{"formula": "Ga4N2PAs", "sg": "Cm, #8", "case": "(010) facet, 3.5 Å film", "xc": "PBEsol", "CBM depth below vacuum [eV]": 3.25}
{"formula": "HfSnPtSe6", "case": "atomically thin sheet", "xc": "r2SCAN", "CBM depth below vacuum [eV]": 4.87}
{"formula": "Ba2MgAu", "case": "(110)-cut slab, about 8 Å thick (on the ordered crystal's own axes), with Ag for the outermost Au", "xc": "rev-vdW-DF2", "E_vac − EF [eV]": 2.72}
{"formula": "LaPdCd", "sg": "P-62m, #189", "case": "(10-10) facet, 19.8 Å film", "xc": "r2SCAN+D3(BJ)-ATM+SOC", "specific surface energy [J m-2]": 1.29}
{"formula": "MgCuSi", "sg": "P31m, #157", "case": "Sn-on-Si substitution (next to 6 Cu and 3 Mg), 1 in 9", "xc": "r2SCAN", "density of states within about 0.4 eV of the Fermi energy [states/eV per atom]": 0.372}
{"formula": "VPt4SSe9", "sg": "P3m1, #156", "case": "neutral vacant Pt site (site 3 of 4), 45-atom cell", "xc": "rVV10", "density of states within about 0.4 eV of the Fermi energy [states/eV per atom]": 0.497, "spin polarisation in the vicinity of the Fermi level [%]": 33.34, "net μ_spin per cell [μB]": 3.928, "highest spin magnetic moment among all atomic sites [μB]": 1.549}
{"formula": "LaS2", "sg": "Pnma", "case": "(100) surface, 12.1 Å film", "xc": "PBEsol", "specific surface energy [J m-2]": 1.06}
{"formula": "AgZnGaTe3", "sg": "Cm, #8", "case": "(010) facet, 10.8 Å film", "xc": "PBEsol", "CBM depth below vacuum [eV]": 3.77}
{"formula": "In2AlSb3", "sg": "Pmmn, #59", "case": "neutral F interstitial, 24-atom cell, from the pure elements", "xc": "HSE06", "remark": "doubtful: it includes the strain energy of another functional's geometry", "formation energy [eV]": -3.12}
{"formula": "V4N3", "sg": "I4/mmm, #139", "xc": "r2SCAN+rVV10", "density of states within about 0.4 eV of the Fermi energy [states/eV per atom]": 0.597}
{"formula": "ScLiSe2", "sg": "P-421m, #113", "xc": "PET-OMat-S (machine-learned potential)", "mean atomic volume [A^3/atom]": 21.3}
{"formula": "La2Ag3CuAl4", "sg": "C222, #21", "case": "Ba-on-La substitution, 1 in 6", "xc": "AM05", "remark": "doubtful: it includes the strain energy of another functional's geometry", "ΔE_sub [eV]": 1.09}
{"formula": "MoIr5", "sg": "C2/m, #12", "case": "(010) facet, 7.7 Å film", "xc": "r2SCAN+D3(BJ)-ATM", "density of states within about 0.2 eV of the Fermi energy [states/eV per atom]": 1.029}
{"formula": "Sr2GeO4 (strontium orthogermanate)", "sg": "I4/mmm, #139", "xc": "LDA", "electron band mass [m_e]": 0.39}
{"formula": "V3Pd2", "sg": "I4/mmm, #139", "xc": "LDA", "density of states within about 0.4 eV of the Fermi energy [states/eV per atom]": 0.903}
{"formula": "LaNiSb2", "sg": "P4/nmm, #129", "xc": "r2SCAN", "cell length a [angstrom]": 4.419, "c lattice constant [angstrom]": 10.10}
{"formula": "YCu2Si2", "case": "(100) film, about 8 Å thick", "xc": "HSE06", "E_vac − EF [eV]": 4.19}
{"formula": "NbMo3As6", "sg": "Cm, #8", "case": "neutral Nb-on-Mo antisite defect (next to 6 As), 30-atom cell, from the pure elements", "xc": "optB88-vdW", "remark": "doubtful: it includes the strain energy of another functional's geometry", "formation energy [eV]": -0.33}
{"formula": "PtSnV2Se8", "sg": "C2/m, #12", "case": "atomically thin sheet, 2 layers", "xc": "HSE06+D3(BJ)", "remark": "doubtful: the cells may differ in a second way, such as a distortion that only some of them made, so their differences needn't come from the stated change", "density of states within about 0.2 eV of the Fermi energy [states/eV per atom]": 0.281, "spin polarisation in the vicinity of the Fermi level [%]": 79.95, "highest spin magnetic moment among all atomic sites [μB]": 1.641}
{"formula": "KNbO3 (potassium metaniobate)", "sg": "P4mm, #99", "case": "F-on-O substitution (next to 2 Nb), 1 in 24", "xc": "r2SCAN", "remark": "doubtful: the cells may differ in a second way, such as a distortion that only some of them made, so their differences needn't come from the stated change", "cell length a [angstrom]": 4.033, "c lattice constant [angstrom]": 3.978, "mean dopant–neighbour distance over the 2 closest atoms [angstrom]": 2.231}
{"formula": "Ti4Fe", "sg": "I4/m", "xc": "rev-vdW-DF2", "remark": "doubtful: it includes the strain energy of another functional's geometry", "formation energy per atom [eV per atom]": -0.18}
{"formula": "KCdBiCl6", "sg": "P312, #149", "case": "neutral F interstitial, 27-atom cell", "xc": "PBEsol", "net μ_spin per cell [μB]": 1, "highest spin magnetic moment among all atomic sites [μB]": 0.414}
{"formula": "Mg2Pt4Pd2B", "case": "(101)-cut slab, about 9 Å thick ({111} on the underlying cubic axes), with Hg for the outermost Mg", "xc": "BEEF-vdW", "remark": "doubtful", "density of states within about 0.2 eV of the Fermi energy [states/eV per atom]": 0.518}
{"formula": "ZrMnGe", "sg": "I4/mmm, #139", "case": "(001) facet, 13.5 Å film", "xc": "LDA", "density of states within about 0.2 eV of the Fermi energy [states/eV per atom]": 0.795, "spin polarisation in the vicinity of the Fermi level [%]": -13.04, "highest spin magnetic moment among all atomic sites [μB]": 2.741}